NbIr3 (Pm-3m, cubic), [111] axis strained uniaxially by +2% by PBEsol+DMFT -> maximum dynamically screened moment of a d shell in the paramagnetic state 0.020 μ_B, largest instantaneous d-shell magnetic moment 1.691 μ_B, quasiparticle mass enhancement 1.011
TiTaN (P4/mmm, tetragonal) by PBEsol+DMFT -> maximum dynamically screened moment of a d shell in the paramagnetic state 0.055 μ_B, largest instantaneous d-shell magnetic moment 1.454 μ_B, quasiparticle mass enhancement 1.078
ZrRu2Si (Fm-3m, cubic) by PBEsol+DMFT -> maximum dynamically screened moment of a d shell in the paramagnetic state 0.000 μ_B, largest instantaneous d-shell magnetic moment 1.435 μ_B
L12 AuPd3 by PBEsol+DMFT -> maximum dynamically screened moment of a d shell in the paramagnetic state 0.109 μ_B, largest instantaneous d-shell magnetic moment 0.699 μ_B, quasiparticle mass enhancement 1.205
ordered MoS0.5SeTe0.5 (P3m1, trigonal) by PBEsol+DMFT -> maximum dynamically screened moment of a d shell in the paramagnetic state 0.132 μ_B, largest instantaneous d-shell magnetic moment 1.808 μ_B, quasiparticle mass enhancement 1.124
nickel (Ni) (Pm-3n, cubic) by PBEsol+DMFT -> maximum dynamically screened moment of a d shell in the paramagnetic state 0.386 μ_B, largest instantaneous d-shell magnetic moment 1.040 μ_B, quasiparticle mass enhancement 2.524
Ta2Nb2CN (P3m1, trigonal) by PBEsol+DMFT -> maximum dynamically screened moment of a d shell in the paramagnetic state 0.085 μ_B, largest instantaneous d-shell magnetic moment 1.690 μ_B, quasiparticle mass enhancement 1.052
MnNi5 (Cmmm, orthorhombic) by PBEsol+DMFT -> maximum dynamically screened moment of a d shell in the paramagnetic state 3.484 μ_B, largest instantaneous d-shell magnetic moment 3.656 μ_B
WMoSn (I4/mmm, tetragonal), at p = 4.5 GPa by PBEsol+DMFT -> maximum dynamically screened moment of a d shell in the paramagnetic state 0.057 μ_B, largest instantaneous d-shell magnetic moment 1.727 μ_B, quasiparticle mass enhancement 1.065
LaCuO3 (R-3c, rhombohedral), [0001] axis strained uniaxially by +1.2% by PBEsol+DMFT -> maximum dynamically screened moment of a d shell in the paramagnetic state 0.110 μ_B, largest instantaneous d-shell magnetic moment 0.941 μ_B, quasiparticle mass enhancement 1.316
Ti2NP (P6_3/mmc, hexagonal) by PBEsol+DMFT -> maximum dynamically screened moment of a d shell in the paramagnetic state 0.040 μ_B, largest instantaneous d-shell magnetic moment 1.545 μ_B, quasiparticle mass enhancement 1.165
HfTaV2Ge2 (P4mm) by PBEsol+DMFT -> maximum dynamically screened moment of a d shell in the paramagnetic state 0.100 μ_B, largest instantaneous d-shell magnetic moment 1.819 μ_B, quasiparticle mass enhancement 1.136